Calculated properties

Crystal; Symmetry; System; Method; Result
FeRuP4; No. 10; (001) plane strained biaxially by +2%, remaining dimensions unchanged; rMS-RPBEl; calculated electronic band gap 0.47 eV
InPt2Y2; No. 127; under biaxial strain of -1.5% in the (001) plane; HSE12s+SOC; calculated electronic band gap 0.00 eV
Al2ZnB6; No. 191; P6/mmm ordering, 42% unlike pairs; HSE06; DOS near EF (about ±0.4 eV) 0.089 states/eV per atom
O; No. 136; at 8 GPa; sX-LDA; "k (589 nm) 0.000; k (193 nm) 0.000"